In (P6_3/m), (10-10) facet, 10.1 Å slab / PBEsol / density of electronic states g(E) within roughly 0.2 eV on either side of the Fermi level 0.353 states/eV per atom
Zr5Ga3O (P63/mcm) / r²SCAN / density of electronic states g(E) within roughly 0.4 eV on either side of the Fermi level 0.551 states/eV per atom
CdGeTeO6 (P312) / HSE06 / computed widest gap in the density of states around EF 3.871 eV / computed energy gap between occupied and unoccupied states 3.871 eV
HfIrCoIn intermetallic (F-43m), (110) facet, 9.0 Å slab / PBEsol / surface formation energy 1.82 J/m²
Rb3As2 (rubidium arsenide) (C2/c), (110) facet, 18.9 Å slab / HSE06 / density of electronic states g(E) within roughly 0.2 eV on either side of the Fermi level 0.678 states/eV per atom
Hf2NbVN4 (hafnium niobium vanadium nitride) (Cm), (010) facet, 7.8 Å slab / rMS-RPBEl / WF 3.30 eV
MnIr7 intermetallic (I4/mmm), Mo dopant on a Mn site, 1 of 4 replaced / r²SCAN+rVV10 / substitutional energy -0.38 eV
Ga5PSb4 (Imm2), (100) surface, 8.5 Å film / HSE12 / conduction band minimum below the vacuum level 3.67 eV
Co3Ni5Cu2 intermetallic (P3m1) / HSE06 (remark: doubtful: the cell isn't fully relaxed) / density of electronic states g(E) within roughly 0.4 eV on either side of the Fermi level 0.401 states/eV per atom / DOS spin polarization near EF -44.48 % / largest on-site spin moment 2.140 Bohr magnetons
PbCo2F6 (lead cobalt fluoride) (P-31m), neutral O at an interstitial site, 27-atom supercell / r²SCAN / total spin magnetic moment of the cell 20 Bohr magnetons / largest on-site spin moment 3.021 Bohr magnetons
ZrRuSi (zirconium ruthenium silicide) (Cc) / optB88-vdW / density of electronic states g(E) within roughly 0.4 eV on either side of the Fermi level 0.424 states/eV per atom
In5Al intermetallic (Cmmm) / r²SCAN / unit cell dimension a 5.096 Å / unit-cell edge length b 13.30 Å / unit-cell edge length c 4.388 Å
TiTaNb intermetallic (P3m1), neutral antisite Ta on the Nb sublattice, 27-atom simulation cell, with respect to the elemental phases / r²SCAN+SOC (remark: doubtful: it includes the strain energy of another functional's geometry) / defect formation energy 0.07 eV
Ti6VSb2 (titanium vanadium antimonide) (P-62m), neutral antisite vanadium on the Sb sublattice, 27-atom supercell / r²SCAN / density of electronic states g(E) within roughly 0.4 eV on either side of the Fermi level 1.012 states/eV per atom
B6N5P (Pmm2), neutral P vacancy, 48-atom cell, from the pure elements / r²SCAN / defect formation energy 0.73 eV
SrMg2CrN4 (strontium magnesium chromium nitride) (Pmn2_1), (110) facet, 8.8 Å slab / SevenNet-0 (machine-learned potential) / surface formation energy 0.65 J/m²
cubic ScN, Ca dopant on a Sc site, 1 of 27 replaced / HSE06 / computed widest gap in the density of states around EF 0.958 eV / computed energy gap between occupied and unoccupied states 0.000 eV; vs observed: undoped ScN (Fm-3m): band gap 0.9 eV
Ba3SrS2H4 (Cm) / SOGGA11-X (remark: doubtful: it includes the strain energy of another functional's geometry) / energy relative to the composition-weighted average of Ba2SH2 and Sr2SH2 in their P-3m1 forms 11.96 meV atom⁻¹
inverse Heusler Fe2CoGe, Sc dopant on a Co site, 1 of 8 replaced / r²SCAN / substitutional energy 0.44 eV
Ca12Sn2SiGeO4 (Pmm2) / GAM (remark: doubtful: it includes the strain energy of another functional's geometry) / energy relative to the composition-weighted average of Ca6SnGeO2 and Ca6SnSiO2 in their Pmma forms 0.305 meV atom⁻¹
AgAl intermetallic (Fd-3m), (001) facet, 8.0 Å slab / MS-PBEl / WF 4.26 eV
AlIn5Ga2Te4Se4 (Pm) / PET-MAD-S 1.6+D3(BJ) (machine-learned potential) / ΔEf -0.53 eV/atom
Ba3Pb5Si4O16 (Pm) / HSE06 (remark: doubtful: it includes the strain energy of another functional's geometry) / energy relative to the composition-weighted average of Ba2SiO4 and Pb2SiO4 in their Pnma forms -19.39 meV atom⁻¹
Sn2S3Te (P3m1), Ge dopant on a Sn site (next to 3 S and 3 Te), 1 of 8 replaced / rev-vdW-DF2 / substitutional energy 0.47 eV